compound	symmetry	theory	remark	result
CuZnGa2	Cmcm	r2SCAN+SOC	-	E_f 0.0 eV atom⁻¹
Sc4PbTe3	Pm-3m	DFT (LDA)	-	E_f -1.1 eV atom⁻¹
As5Ga6InP2	Imm2, No. 44	DFT-PBEsol	-	CBM effective mass 0.04 m_0
KNaO6Ta2	Amm2, No. 38	WC	doubtful	CBM effective mass 0.40 m_0